Simulation summary

We ran DFT-LDA on a sheet of WMoTeSe3 (remark: doubtful: it includes the strain energy of another functional's geometry) and found that its mixing enthalpy ΔH_mix with respect to WMoSe4 and WMoTe4 in the same 2D structure is 8.915 meV atom⁻¹.
We ran PBE+D3(BJ) on a nanosheet of Janus PtSSe (4-layer) (remark: doubtful) and found that its WF is 4.32 eV.